DFT results

ordered Hf0.5Zr0.5O2 (#7), pair made of an O monovacancy and a Mg-on-Hf substitution, polar orthorhombic phase, Hf and Zr in alternate (001) planes, charge -1, spin 1/2, on the O site with 2 Hf and 1 Zr at a mean 2.11 Å, about C1 symmetry, nucleus: O with 2 Hf at 2.09 to 2.33 Å and 2 Zr at 2.16 to 2.23 Å, 2.23 Å from the atom with the most spin | HSE06 hybrid DFT | isotropic ¹⁷O hyperfine constant A_iso: -13.7 MHz | ¹⁷O anisotropic hfi parameter (A∥ − a)/2: -4.29 MHz | ¹⁷O NQCC: -1.05 MHz | nuclear quadrupole coupling asymmetry η: 0.88 | N↑ − N↓ in the atom's Voronoi cell: 0.072 electrons | PAW-sphere s spin population of the atom: 0.002 electrons
monoclinic ZrO2 (#14), pair made of a N-on-O substitution and a C-on-O substitution, charge +2, spin 1/2, on the O site with 3 Zr at a mean 2.09 Å and the O site with 3 Zr at a mean 2.09 Å, about C1 symmetry, nucleus: O with 4 Zr at 2.09 to 2.32 Å, 4.09 Å from the atom with the most spin | DD-PBE0 on HSE06 geometries | isotropic ¹⁷O hyperfine constant A_iso: -7.80 MHz | ¹⁷O anisotropic hfi parameter (A∥ − a)/2: -2.70 MHz | ¹⁷O NQCC: 0.72 MHz | N↑ − N↓ in the atom's Voronoi cell: 0.020 electrons
monoclinic HfO2, Tc-on-Hf substitution, charge +2, spin 1/2, about C1 symmetry, nucleus: O with 1 Tc at 1.98 Å and 2 Hf at 2.10 to 2.12 Å, 1.98 Å from the atom with the most spin | DD-PBE0 on HSE06 geometries | isotropic ¹⁷O hyperfine constant A_iso: -0.14 MHz | ¹⁷O anisotropic hfi parameter (A∥ − a)/2: -4.78 MHz | ¹⁷O NQCC: -5.27 MHz | N↑ − N↓ in the atom's Voronoi cell: 0.013 electrons
cubic Y2O3 (Ia-3), Ni on Y's site, charge -2, spin 1/2, on the Y site with 6 O at a mean 2.28 Å, about C1 symmetry, nucleus: O with 1 Ni at 2.01 Å and 3 Y at 2.22 to 2.31 Å, 2.01 Å from the atom with the most spin | PBEsol on HSE06 geometries | isotropic ¹⁷O hyperfine constant A_iso: -10.5 MHz | ¹⁷O anisotropic hfi parameter (A∥ − a)/2: -4.85 MHz | ¹⁷O NQCC: -2.58 MHz | N↑ − N↓ in the atom's Voronoi cell: 0.025 electrons
alpha-Al2O3 (#167), pair made of a Zr-on-Al substitution and a Ca-on-Al substitution, charge -1, spin 1/2, about C3 symmetry, nucleus: O with 4 Al at 1.86 to 1.98 Å, 3.42 Å from the atom with the most spin, mean of 3 alike | r2SCAN on HSE06 geometries (remark: in a test radical the isotropic part was over 25% off the all-electron value) | isotropic ¹⁷O hyperfine constant A_iso: -5.72 MHz | ¹⁷O anisotropic hfi parameter (A∥ − a)/2: -0.90 MHz
β-Ga2O3 (C2/m), Fe on Ga's site next to Zn on Ga's site, charge +2, spin 3, on the Ga site with 4 O at a mean 1.84 Å and the Ga site with 6 O at a mean 2.00 Å, about C1 symmetry, nucleus: O with 3 Ga at 1.87 to 2.04 Å, 5.77 Å from the atom with the most spin | DD-PBE0 on HSE06 geometries (remark: the ground state is unsure) | isotropic ¹⁷O hyperfine constant A_iso: -11.0 MHz | ¹⁷O anisotropic hfi parameter (A∥ − a)/2: -8.09 MHz | N↑ − N↓ in the atom's Voronoi cell: 0.287 electrons